| Crystal | Space group | Method | Calculated E_gap [eV] |
|---|---|---|---|
| Y2PtPdP2 | P-6m2 | HSE12s | 0.0 |
| Ir2PdGa3 | P4/mmm | HSE | 0.0 |